| crystal | space group | case | functional | remark | result |
|---|---|---|---|---|---|
| MoP | P-6m2 | vacancy-mediated migration of Ru, on Mo's site, paired with a vacancy of Mo | optB86b-vdW on r²SCAN geometries | not checked against measurements; a structure wasn't relaxed in its final electronic state; a saddle isn't fully relaxed; activation energies built on it missed their lab check | barrier to migration parallel to the (001) plane 3.92 eV; upper bound on the migration barrier for three-dimensional diffusion 5.52 eV; energy of the highest solute–vacancy exchange transition state above the lowest-energy solute–vacancy pair 2.54 eV |
| NiAl | Pm-3m | vacancy-mediated migration of Ga, on Al's site, paired with a vacancy of Al | RPBE on r²SCAN geometries | not checked against measurements; an upper bound; activation energies built on it missed their lab check | Em (3D) 1.73 eV; energy of the highest solute–vacancy exchange transition state above the lowest-energy solute–vacancy pair 1.35 eV |